DFT results

Formula & System & Theory & Remark & Result \\
\hline
Si-terminated fluorite CoSi$_{2}$(111)/C/Si-terminated fluorite CoSi$_{2}$(111) junction with 8.2 C atoms/nm² & written bottom/top, close-packed rows ∥, the two leads aligned with each other & r²SCAN & an idealized interface & mean Bader charge of the interlayer's C atoms -1.04 e; shortest C-Si distance 1.93 Å; shortest C-Co distance 1.84 Å \\
sapphire (Al$_{2}$O$_{3}$) & H-H pair ($\mathrm{H_{i}}$–$\mathrm{H_{i}}$), charge -1, spin 1/2, about C1 symmetry, nucleus: O with 4 Al at 1.86 to 1.98 Å and 1 H at 2.04 Å, 2.04 Å from the atom with the most spin & PBEsol on HSE06 geometries & this charge is never the stable one & isotropic ¹⁷O hyperfine coupling a -36.0 MHz; axial ¹⁷O hyperfine coupling b (A∥ = a + 2b) -9.21 MHz; quadrupole coupling eQVzz/h of ¹⁷O 2.07 MHz; net spin on the atom (in its Voronoi cell) 0.053 electrons \\
reaction Ti(CH3)2(Cp)* → Ti(CH3)(Cp)* + CH3* on Si-terminated C49-TiSi2(021) (axes a < c < b) & - & harmonic transition-state theory on r2SCAN+rVV10//rev-vdW-DF2 & the same calculation in rev-vdW-DF2 missed its lab check on barriers & log10 of the forward rate constant in s⁻¹ (200 °C) 4.1; log10 of the forward rate constant in s⁻¹ (300 °C) 5.6; log10 of the forward rate constant in s⁻¹ (400 °C) 6.6; log10 of the backward rate constant in s⁻¹ (300 °C, per site at unit coverages) -5.4 \\
a 6-layer stack of InSe in AbbA BccB AbbA BccB AbbA BccB stacking & sites lettered from the bottom, anions in capitals & HSE06 on r2SCAN+rVV10 geometries & not checked against measurements & calculated band gap 1.38 eV \\
the gas-phase dissociative ionization e⁻ + Ir(C2H4) → Ir⁺ + C2H4 + 2 e⁻ & - & B2GP-PLYP-D3(BJ)//ωB97X-D3(BJ) & not checked against measurements; a ground state's spin is unsure & thermochemical threshold energy at 0 K 10.97 eV \\
fluorinated β-Ga$_{2}$O$_{3}$ (010) surface with an F coverage of 11.6 nm⁻² & ligand transfer F* + Al(CH3)3 → CH3* + AlF(CH3)2, which hands CH3 to a top Ga atom (originally bonded to 3 F and 2 O), 1.37 nm² slab cell & r2SCAN+rVV10 & the saddle may be that of another motion; the surface is metastable, as it has a lower form & C-Ga distance at the transition state (a bond that the reaction forms) 1.94 Å; Al-F distance at the transition state (a bond that the reaction forms) 2.75 Å; Al-C distance at the transition state (a bond that the reaction breaks) 2.94 Å; F-Ga distance at the transition state (a bond that the reaction breaks, shorter of two) 1.93 Å; F-Ga distance at the transition state (a bond that the reaction breaks, longer of two) 2.01 Å; lower bound on the transition state's imaginary frequency 53 cm-1 \\
amorphous GaZnO_x (Ga/Zn = 5/1) & Ga atom (neighbours O at 1.77, 1.89 and 1.90 Å; nearest metal Ga at 2.51 Å; 2.41 Å from the defect) at an O vacancy holding one H (charge 0; as H on metal; the missing O was bonded to 3 Ga; nearest metals Ga at 1.7 Å, Ga at 1.8 Å, Ga at 2.4 Å, Ga at 3.4 Å and Ga at 3.7 Å) & LAK on r2SCAN geometries & a learned potential made the glass; this form is never the stable one in HSE06 & net s spin on the atom (in its PAW sphere) 0.032 electrons; net p spin on the atom (in its PAW sphere) 0.080 electrons; net d spin on the atom (in its PAW sphere) 0.026 electrons \\
reduced-density amorphous InGaZnO$_{4}$ (ρ = 5.24 g cm⁻³) & Zn atom (with a share of the trapped electrons; neighbours O at 2.00, 2.07 and 2.14 Å; nearest metal Ga at 2.55 Å; 1.75 Å from the defect) at an O vacancy (charge 0; the missing O was bonded to 1 Ga and 2 Zn; nearest metals Ga at 1.6 Å, Zn at 1.7 Å, Zn at 2.1 Å, Zn at 2.9 Å and Ga at 3.0 Å) & HSE06 on r2SCAN geometries & such values missed their lab check; a learned potential made the glass; includes a lasting rearrangement of the glass & quadrupole coupling C_Q of ⁶⁷Zn 21.0 MHz; field-gradient asymmetry η 0.76 \\
the gas-phase reaction ZrEt → Zr + Et & - & ωB97M-V//PBE0-D3(BJ) & not checked against measurements; a ground state's spin is unsure; spin-orbit coupling is treated only roughly & bond dissociation enthalpy at 298 K 222.8 kJ/mol; Gibbs energy of reaction at 298 K and 1 bar 186 kJ/mol; Gibbs energy of reaction at 500 K and 1 bar 161 kJ/mol; Gibbs energy of reaction at 700 K and 1 bar 134 kJ/mol \\
SiOCH, modeled as methylated amorphous SiO$_{2}$ with 2.8 Si-CH$_{3}$ and 1.4 OH per nm² & HfCl4 adsorbed on a full inhibitor layer of (dimethylamino)trimethylsilane (bound by SiMe3(NMe2) + H* → SiC3H9* + C2H7N; 0.7 per nm²), 1.45 nm² supercell, gas pressure 10 Pa & transition-state theory on HSE06-D3(BJ)//r2SCAN+rVV10 & not checked against measurements; one patch of a glass that a learned potential made; the slab may have a lower form; with estimated vibrations & log10 of the equilibrium fractional coverage by the intact molecule, ignoring reactions (250 °C) -7.4 \\
amorphous GaZnO_x (Ga/Zn = 2/1) & Ga atom (bonded to 4 O; 3.41 Å from the defect) at interstitial H (charge +1; as a hydroxyl; nearest metals Zn at 2.2 Å, Zn at 2.4 Å, Zn at 2.5 Å, Ga at 2.7 Å and Zn at 2.9 Å) & r²SCAN & not checked against measurements; a learned potential made the glass; without the cell's charged background, about 0.2 eV higher per unit of positive charge; with the core hole its sign may differ & initial-state Ga 1s binding-energy shift (relative to its element's mean in the defect-free film) 0.05 eV; initial-state Ga 1s binding-energy shift (relative to the same atom without the defect) 0.03 eV \\
SnF$_{2}$(OH)⁺ formation via neutral loss of OH from SnF$_{2}$(OH)$_{2}$⁺ in the gas phase & - & ωB97M-V//ωB97X-D3(BJ) & not checked against measurements & dissociation energy at 0 K 1.43 eV \\